Computed values

Fe3Pt4Ag in P4/mmm
functional: r²SCAN
plasma energy: 6.46 eV
Fermi velocity v_F (rms): 6.16 ×10⁵ m/s
ρ·λ: 8.75 ×10⁻¹⁶ Ω m²
minimum plasma frequency: 5.19 eV
largest principal value of ω_p: 7.01 eV
product of resistivity and electron mean free path along the most favourable axis: 7.02 ×10⁻¹⁶ Ω m²